Calculated properties

scalar-relativistic MP2 gives an isolated neutral Ge–Tc atom pair (zero of energy at infinitely separated atoms, lowest electronic state obtained) (remark: not checked against measurements) an interatomic potential energy U(r) at r = 1 Å of 149.3 eV, an interatomic potential energy U(r) at r = 1.1 Å of 94.98 eV, an interatomic potential energy U(r) at r = 1.3 Å of 37.62 eV, an interatomic potential energy U(r) at r = 1.4 Å of 22.65 eV, an interatomic potential energy U(r) at r = 1.5 Å of 13.04 eV and an interatomic potential energy U(r) at r = 1.6 Å of 6.996 eV.

PBEsol ΔSCF on r2SCAN+rVV10 geometries predicts that a C atom (in C9H24HfN3O3; bonded to H, N, C and O) of the adsorbed product of the step O-Hf(NEtMe)3* + O3 → O-Hf(NEtMe)2(NMeCHMe-OOOH)* (earlier: Hf(NEtMe)4 binds at O-H and loses NEtMe as HNEtMe) on hydroxylated α-cristobalite SiO2(101) (single silanols, 4.9 OH/nm²) (surface coverage 0.61 nm⁻²) (remark: not checked against measurements; the product may have lower forms) has a C 1s binding energy shift relative to C bonded to 2 H, N and C in gas-phase Hf(NEtMe)4 of 1.46 eV.

HSE06 on r2SCAN geometries gives an In atom (bonded to 6 O at 2.07 to 2.60 Å) in amorphous 2:2:1 indium-gallium-zinc oxide (pristine, quenched model 3) (remark: such values missed their lab check, which had only other elements; a learned potential made the glass) a nuclear quadrupole interaction constant C_Q(¹¹⁵In) of -172 MHz.

HISS predicts that a beryllium dopant on a carbon site in 4H-SiC (at a cubic (k) C lattice site, total spin moment 1 μB in the -1 charge state and 0 μB in the -2 charge state) (remark: the same atoms are lower as another defect; such barriers missed their lab check, and real ones can be far lower) has a classical activation energy for electron capture at charge -1, from the CC diagram of 0.25 eV, an activation barrier for capture of an electron at charge -1, Marcus model of 0.23 eV and an E_b (Marcus), hole capture, q = -2 of 2.43 eV.

ωB97M-V//r2SCAN+rVV10 gives SiMe3(OH) adsorbed on bare Si(100), with buckled dimers (p(2×2)) (coverage 0.85 per nm², reacted: split into SiC3H9 (on Si) and OH (on Si), 1 Si-O bond opened) (remark: the same calculation in r2SCAN+rVV10 missed its lab check; other products may be lower) a reactive adsorption energy E_ads vs. gas-phase adsorbate (more negative = stronger binding) of -2.36 eV.

r2SCAN+rVV10 gives the reaction Ru(dmbd)(CO)3 → Ru(dmbd)(CO)2* + CO* (Ru(dmbd)(CO)3 = tricarbonyl(2,3-dimethylbutadiene)ruthenium) on bare cobalt(0001) (simulation cell cross-section 0.84 nm²) a q_B(reacting Co, TS) from Bader charge analysis of 0.04 e, a q_B(reacting Ru, TS) from Bader charge analysis of 0.64 e and a q_B(reacting C, TS) from Bader charge analysis of 0.64 e.

r²SCAN gives a Zn atom (bonded to 4 O; 2.50 Å from the defect) at an O vacancy holding two H (charge +2; as one H on metal and a hydroxyl; the missing O was bonded to 1 In and 3 Zn; nearest metals Zn at 1.9 Å, Zn at 2.2 Å, In at 2.3 Å, Zn at 2.8 Å and Zn at 3.1 Å) in amorphous indium zinc oxide with an atomic In:Zn ratio of 1:5 (remark: not checked against measurements; a learned potential made the glass; without the cell's charged background, about 0.2 eV higher per unit of positive charge; with the core hole its sign may differ) an initial-state Zn 1s core-level shift (CLS) from the mean Zn binding energy in the defect-free film of 0.59 eV and a change in the atom's initial-state Zn 1s binding energy on introducing the defect of 0.27 eV.

r2SCAN with semicore states predicts that a Ga atom (bonded to 5 O at 1.87 to 2.09 Å) in amorphous 1:1:4 indium-gallium-zinc oxide (pristine, quenched model 1) (remark: such values missed their lab check; a learned potential made the glass) has a ⁷¹Ga QCC (C_Q) of 23.5 MHz.